compound & symmetry & case & method & result \\
\hline
Zn$_2$CaSrSi$_2$ & #164 & - & r2SCAN & unit cell dimension a 4.237 Å; unit-cell edge length c 8.642 Å \\
InNb$_2$ & #139 & neutral indium-on-niobium antisite, 27-atom cell & HSE06 & near-Fermi-level density of states (DOS, window half-width ≈ 0.4 eV) 0.530 states/eV per atom \\
ordered Ta$_2$Ge$_{0.5}$Si$_{0.5}$ & - & (101) film, about 8 Å thick, with Pd for the outermost Ge & PBEsol & WF 4.37 eV \\
IrCo4Ag3 & P3m1 & (11-20) surface, 6.7 Å film & r2SCAN & near-Fermi-level density of states (DOS, window half-width ≈ 0.2 eV) 0.573 states/eV per atom; spin polarization near E$_F$ -46.29 %; highest spin moment of any atom 2.201 μ_B \\